First-principles data

formula & space group & case & functional & remark & highest zone-center phonon [cm⁻¹] & observed \\
\hline
In$_{6}$NP$_{4}$As & R3 & biaxially strained by -2% in the (0001) plane & DFT (r2SCAN) & without LO-TO splitting & 481 & - \\
CaCl2-type platinum(IV) oxide & - & - & DFT (r2SCAN) & without LO-TO splitting & 709 & PtO2 (α, P-3m1): highest zone-centre phonon 560 cm⁻¹ (Eg, highest of Raman-active modes only, Raman scattering) \\
Li$_{2}$TaBiO$_{6}$ & R3 & - & DFT (PBEsol) & without LO-TO splitting & 770 & - \\
L12 Ni$_{3}$Sn & Pm-3m & biaxially strained by -1.5% in the (001) plane & DFT (PBEsol) & without LO-TO splitting & 275 & - \\
SbTe$_{5}$ & P2/m & biaxially strained by +1% in the (001) plane & DFT (PBEsol) & without LO-TO splitting & 143 & - \\
Rh$_{4}$Ni$_{2}$AlIn$_{5}$ & I4/mmm & constrained to the Co$_{4}$Ni$_{2}$AlIn$_{5}$ lattice & DFT (r2SCAN) & without LO-TO splitting & 308 & - \\
Pt2Mo-type VNi2 & Immm & +3% uniaxial strain along [001] & MEAM (force field) & without LO-TO splitting & 368 & - \\
Ba$_{3}$OS$_{2}$ & P-3m1 & uniaxial ε_[1-100] = +2.4%, ε$_{⊥}$ = 0 & DFT (r2SCAN) & without LO-TO splitting & 293 & - \\